Calculated properties

compound & case & theory & remark & result \\
\hline
oxygen vacancy with 2 incorporated fluorine atoms near the interface of amorphous HfO$_2$ on amorphous InGa$_3$Zn$_2$O$_8$ & at a depth of 1.4 Å in amorphous InGa$_3$Zn$_2$O$_8$ from interface 1 & r2SCAN & one site in one model; includes a wider rearrangement of the stack; a lower structure may be missing; not checked against measurements & energy required to remove 2 F as free atoms, with E$_F$ at the VBM of amorphous InGa$_3$Zn$_2$O$_8$ 4.55 eV; energy released on binding 2 free F atoms, for E$_F$ at mid-gap of amorphous InGa$_3$Zn$_2$O$_8$ 6.26 eV; total binding energy with respect to 2 isolated F atoms (positive = stable), Fermi level at the a-InGa$_3$Zn$_2$O$_8$ conduction band edge 7.97 eV \\
Si(111):Cl & reaction H2(g) + Cl* → H* + HCl(g) (exchange with a surface group; the two bonds swap partners) at a surface Si atom, A = 1.15 nm² per surface cell & transition-state theory on rev-vdW-DF2//r2SCAN+rVV10 & not checked against measurements; a higher saddle may lie on the way & log rate (base 10, s⁻¹ per free site) with the gas at 1 Torr as the initial state, at 400 °C -12.3; log rate (base 10, s⁻¹ per free site) with the gas at 1 Torr as the initial state, at 600 °C -8.5; log rate (base 10, s⁻¹ per free site) with the gas at 1 Torr as the initial state, at 800 °C -6.2; log rate (base 10, s⁻¹ per free site) with the gas at 1 Torr as the initial state, at 1000 °C -4.5 \\
palladium vacancy on the Pd/Si-terminated (10$\bar{1}$0) face of Pd$_2$Si in the Fe$_2$P structure & unreconstructed surface, lowest-energy termination & r2SCAN + transition-state theory with r2SCAN vibrations & this method missed its lab check on pure metals' adatoms; the vibrations may not be converged with the k-points; the crystal distorts easily, so it may depend on the cell; may be far off, as the crystal is nearly unstable & decimal logarithm of the defect diffusivity in cm²/s for surface migration along [001] at 300 °C -7.2; log10 surface mass diffusivity δD [cm³/s], stoichiometric crystal, [001] direction, 100 °C -23.9; log10 surface mass diffusivity δD [cm³/s], stoichiometric crystal, [001] direction, 300 °C -19.6; log10 surface mass diffusivity δD [cm³/s], stoichiometric crystal, [001] direction, 400 °C -18.5 \\
GaCl$_2$⁻ + NC$_4$H$_8$ channel of dissociative attachment to GaCl$_2$(NC$_4$H$_8$) in the gas phase & ligand: pyrrolidino & B2GP-PLYP-D3(BJ)//ωB97X-D3(BJ) & not checked against measurements & 0 K thermochemical threshold energy 0.17 eV \\